compound, symmetry, system, functional, remark, result
Ti3Cr2N5 (100), C2/m, 12.6 Å film, PET-OMat-S (machine-learned potential), -, surface energy per unit area 2.0 J/m2
GeSiO4, P-421m, "neutral H interstitial, 24-atom cell, from the pure elements", MS2, doubtful: it includes the strain energy of another functional's geometry, energy of formation 3.2 eV
Li4GeSiS6 (010), Cm, 5.9 Å film, HSEsol, -, valence band maximum below the vacuum level 6.5 eV
HfMoN2, P-6m2, "(11-20) surface, 7.4 Å film", DFT (r2SCAN), -, DOS within ~0.2 eV of EF 0.647 states/eV per atom